the reaction Al(C2H5)F2* → AlF2* + C2H5* on Al/Co-terminated CoAl(110) by RPBE//rev-vdW-DF2 (remark: this method puts whole depositions too far uphill) => reaction energy with each species adsorbed separately 0.02 eV